DFT results

We ran DFT (PBE) on tetragonal PdIrGe (space group P4/nmm, No. 129) and found that its formation energy per atom is -0.2 eV per atom. We ran DFT (r2SCAN) on Ti3NbC4 (space group P-43m) and found that its density of electronic states g(E) within roughly 0.2 eV on either side of the Fermi level is 0.389 states/eV per atom. When monoclinic InGa₄ScN₆ (space group Cm, No. 8) is calculated with PET-OMAD-S (machine-learned potential) (remark: without LO-TO splitting), the maximum zone-center phonon frequency (no LO-TO splitting) is 675 cm⁻¹. When trigonal CdHgZn₂S₄ (space group P3m1, No. 156) (+1% biaxial strain in the (10-10) plane) is calculated with DFT (PBEsol), the frequency of the lowest Γ-point optical mode (negative values denote imaginary frequencies) is 30.17 cm⁻¹.